Computed values

Within PBE0-D3(BJ)//ωB97X-D3(BJ), O atom elimination from POBr upon gas-phase electron capture to leave the PBr⁻ anion (remark: not checked against measurements) is found to have an E_th (thermochemical, 0 K) of 4.99 eV.